Calculated properties

| formula | system | theory | remark | shortest F–H distance between the molecule and an inhibitor (F in the molecule, H in the inhibitor) [Å] | z-position of the precursor Mo relative to the top heavy atom of the undisturbed layer [Å] | net Bader charge of the adsorbed molecule [e] |
|---|---|---|---|---|---|---|
| Mo (110), bare | MoF6 adsorbed on a full inhibitor layer of butanethiol (bound by BuSH → C4H9S* + ½ H2; 5.9 per nm²), surface cell area 1.54 nm² | r2SCAN+rVV10 | the adsorbed precursor is ionized, so this holds only at about one per cell | 2.29 | 2.9 | -0.71 |